DFT results

tetragonal InAlP₂ (space group P4̄m2, no. 115), germanium substituting for aluminum, 1 in 8 by r²SCAN+D3(BJ) (remark: doubtful) → net spin moment of the cell 0.137 μB, largest spin moment on one atom 0.022 μB
HgTe (space group F-43m), Bi substituting for Te, 6.25% Bi by DFT-PBE (remark: doubtful) → net spin moment of the cell 0.313 μB, largest spin moment on one atom 0.034 μB
ilmenite NiTiO3 (space group R-3), Cr substituting for Ni, 1 in 8 by DFT (r2SCAN) (remark: not the ground state) → net spin moment of the cell 16 μB, largest spin moment on one atom 2.395 μB
rhombohedral Ca₂NI (space group R3̄m, no. 166), neutral iodine vacancy, 28-atom cell by DFT-PBE → net spin moment of the cell 1 μB, largest spin moment on one atom 0.019 μB